Computed values

formula, space group, functional, result
MgInGa, No. 38, DFT (r2SCAN), absorptive part of the interband relative permittivity at 3 eV 7.2; absorptive part of the interband relative permittivity at 5 eV 1.5
Ti6NbRu5, Immm, DFT (r2SCAN), absorptive part of the interband relative permittivity at 3 eV 24; absorptive part of the interband relative permittivity at 5 eV 14
BaCu3Zn2, No. 63, DFT (r2SCAN), absorptive part of the interband relative permittivity at 0.5 eV 78; absorptive part of the interband relative permittivity at 0.75 eV 68; absorptive part of the interband relative permittivity at 1 eV 44; absorptive part of the interband relative permittivity at 1.25 eV 36; absorptive part of the interband relative permittivity at 1.5 eV 28; absorptive part of the interband relative permittivity at 2 eV 15
Ta5Mo2, No. 12, DFT (r2SCAN), absorptive part of the interband relative permittivity at 3 eV 19; absorptive part of the interband relative permittivity at 5 eV 17
Y3Sn7, No. 65, DFT (r2SCAN), absorptive part of the interband relative permittivity at 0.5 eV 125; absorptive part of the interband relative permittivity at 0.75 eV 67; absorptive part of the interband relative permittivity at 1 eV 52; absorptive part of the interband relative permittivity at 1.25 eV 39; absorptive part of the interband relative permittivity at 1.5 eV 31; absorptive part of the interband relative permittivity at 2 eV 25
La4RuPt2, No. 55, DFT (r2SCAN), absorptive part of the interband relative permittivity at 0.5 eV 65; absorptive part of the interband relative permittivity at 0.75 eV 46; absorptive part of the interband relative permittivity at 1 eV 30; absorptive part of the interband relative permittivity at 1.25 eV 24; absorptive part of the interband relative permittivity at 1.5 eV 19; absorptive part of the interband relative permittivity at 2 eV 16
Dy2Au2Sn, No. 136, DFT (r2SCAN), absorptive part of the interband relative permittivity at 0.5 eV 52; absorptive part of the interband relative permittivity at 0.75 eV 52; absorptive part of the interband relative permittivity at 1 eV 41; absorptive part of the interband relative permittivity at 1.25 eV 33; absorptive part of the interband relative permittivity at 1.5 eV 27; absorptive part of the interband relative permittivity at 2 eV 24
beta-LiSn, -, DFT (r2SCAN), absorptive part of the interband relative permittivity at 0.5 eV 66; absorptive part of the interband relative permittivity at 0.75 eV 43; absorptive part of the interband relative permittivity at 1 eV 32; absorptive part of the interband relative permittivity at 1.25 eV 26; absorptive part of the interband relative permittivity at 1.5 eV 27; absorptive part of the interband relative permittivity at 2 eV 27